First-principles data

Compound; Symmetry; Method; Result
MgPb5Cu4In4; C2/m; GGA-PBEsol; "average nearest-neighbor distance around Mg (CN = 4) 2.804 Å; average nearest-neighbor distance around Pb (CN = 4) 2.916 Å"
CaMgCu4Si2Se6Te2; Cm; HSE06; "average nearest-neighbor distance around Mg (CN = 4) 2.705 Å; average nearest-neighbor distance around Ca (CN = 4) 2.887 Å"